Computed values

With r2SCAN+rVV10, we obtain for La7C54 in #162 a bulk modulus K of 155 GPa. Calculations on PtCu8 in #164 with r²SCAN yield a bulk modulus K of 176 GPa. Calculations on ZnNb5S12 in #13 with HSE06 yield a calculated band-gap energy of 0.47 eV. With r²SCAN, we obtain for Li4TaNb3O12 in #146 a separation between the self-trapped electron level and the bottom of the conduction band of 1.14 eV and an electron self-trapping energy of 0.44 eV. With r²SCAN, we obtain for HfV2Ga4 in #139 a volume per atom of 15.3 A^3/atom. Calculations on Na8Mg9Al6SiP16 in #8 with HSE06 yield a calculated band-gap energy of 2.57 eV. Calculations on Mo19Si5B16 in #115 with r²SCAN yield an E_form of -0.51 eV atom⁻¹. Calculations on Sr4Cu(AsO4)3 in #122 with r²SCAN yield a bulk modulus K of 62 GPa. With r²SCAN, we obtain for AlGeAsO6 in #31 a volume per atom of 9.2 A^3/atom. Calculations on Sc3Sb2Te in #71 with r2SCAN+rVV10 yield a bulk modulus K of 71 GPa. With HSE06, we obtain for CdZn2Ga4Ge3N10 in P21 a calculated direct gap Eg^dir of 2.73 eV, a bandgap calculated with spin–orbit coupling (SOC) of 2.73 eV, a ρ of 6.25 g cm⁻³ and a signed distance to the hull of all other phases (positive above) of 38 meV per atom. Calculations on Hf3Hg4B4(0001) surface in #164 with r²SCAN yield a work function φ of 4.58 eV. Calculations on the Sr_Ac defect in Ac2MgO4 in #139 with the study of a defect (r2SCAN, against HSE06's band edges, with one trapped carrier's self-interaction removed) yield a dopant formation energy at mid-gap of -0.30 eV. With r²SCAN, we obtain for Ca6SnO8(211) surface in #225 (remark: on (211), C next to Ca, H to O) a r²SCAN co-adsorption energy of adjacent CH4 fragments of -0.36 eV. With r2SCAN+rVV10, we obtain for Cd6ZnSb2Te4 in #5 a volume per atom of 32.1 A^3/atom. Calculations on Ca2Gd3Bi3TeO13 in #12 with HSE06 (remark: the magnetic order is undecided) yield a site magnetic moment (max.) of 6.88 μ_B, a μ_0M_s of 0.00 T and an energetic preference for ferromagnetism over the lowest-lying alternative ordering of -1 meV per magnetic atom. Calculations on GeSi7 in #215 with the study of doping limits (r2SCAN, against HSE06's band edges) yield a p-type pinning energy relative to the VBM of -1.45 eV and an n-type Fermi-level pinning position below the conduction band edge of -1.38 eV. With r2SCAN+rVV10, we obtain for LiGeB6 in Cmce a net magnetization of 0.00 μ_B/atom. With r²SCAN, we obtain for NiRuP6 in #12 an E_form of -0.46 eV atom⁻¹. With r²SCAN, we obtain for Zr2GeSiSe2 in #71 a net magnetization of 0.00 μ_B/atom. Calculations on 2H-NbSe2 in P63/mmc with r2SCAN+rVV10 yield an E_form of -1.01 eV atom⁻¹. Calculations on ZnSc3InGa4TiO15 in #12 with a fit to the RPA's screening (on r2SCAN's bands) yield an inverse screening radius of 1.39 Å⁻¹. With r²SCAN, we obtain for LiNi3Mo4O16 in #3 an E_form of -1.87 eV atom⁻¹. Calculations on Ti2BiN in #59 with r²SCAN yield a modulus of elasticity in shear of 28 GPa and a Young's modulus E of 73 GPa.